Calculated properties

Calculations on Ba2SrTi3O9 [P4mm] with GGA-PBE yield a lattice parameter along the a axis of 3.966 angstrom, a lattice parameter c of 12.40 angstrom, a density of 5.532 g/cm3 and an average nearest-neighbor distance ⟨dNN⟩ of 2.078 angstrom.